DFT results

1. orthorhombic Al<sub>12</sub>TaW<sub>3</sub> [#71]: vdW-DF3-opt1 (remark: doubtful: it includes the strain energy of another functional's geometry) energy of mixing from TaAl3 and WAl3 in the I4/mmm structure -4.896 meV/atom